Calculated properties

compound	symmetry	case	functional	remark	result	expt.
SrCoRh2O6	P312	-	r2SCAN+U	the magnetic order is undecided	net magnetic moment μ 0.00 μB per atom	-
Na2Fe2MoO5	C2	-	r2SCAN+U	-	E_form -1.78 eV per atom	-
MnSe2 (manganese diselenide)	Pnnm	-	r2SCAN meta-GGA	-	E_form -0.60 eV per atom	MnSe2 (Pa-3): formation enthalpy = -40 kcal/mol, or -0.578 eV/atom
Cs2AgH3	C2/m	-	r2SCAN meta-GGA	-	E_form -0.18 eV per atom	-
Cu2Pd3F10	P2_1/c	-	r2SCAN meta-GGA	-	net magnetic moment μ 0.00 μB per atom	-
CsMg2Au2	I4/mmm	-	GGA-PBE	-	V/N 31.5 Å3/atom	-
Cs2ZrF6	P-3m1	-	r2SCANh	-	calculated band gap 8.86 eV	-
K2As	R-3m	-	HSE06 hybrid DFT	-	E_form -0.39 eV per atom	-
Li2ZrBr4Cl2	C2/c	-	HSE06 hybrid DFT	-	calculated band gap 4.14 eV	-
RbCuCrF6	Pnma	-	r2SCAN+rVV10	-	E_form -2.75 eV per atom	-
Bi3O3(OH)F2	P1	-	G0W0 with spin-orbit coupling	-	calculated band gap 4.35 eV	-
TlSnF7	R3	-	optB86b-vdW	-	calculated band gap 1.59 eV	-
ZrVF6	Fm-3m	-	GGA-PBE	-	net magnetic moment μ 0.00 μB per atom	-
SrSiTeO6	P-31c	gap: HSE06	the Bethe-Salpeter equation (on r2SCAN's bands)	-	Eb^BSE (lowest singlet exciton) 1.214 eV; energy of the first bright exciton relative to the lowest singlet exciton 409 meV; total oscillator strength of the lowest bright exciton 0.54 per nm³; f_osc (first bright exciton, optimal polarization) 0.8 per nm³; singlet–triplet energy gap ΔEST 294.4 meV	-
GdPd7Be	F-43m	-	r2SCAN meta-GGA	-	density ρ 10.85 g/cm³; signed distance to the hull of all other phases (positive above) 62 meV per atom; cohesion energy 4.55 eV per atom; DOS at EF 0.29 per eV per atom	-
β-silicon nitride	-	-	GGA-PBE	-	shear modulus G 120 GPa; Young modulus 307 GPa	shear modulus = 120 GPa (ceramic, 298 K, hot-pressed with MgO sintering aid), Young's modulus = 300 GPa (ceramic, hot-pressed, fully dense)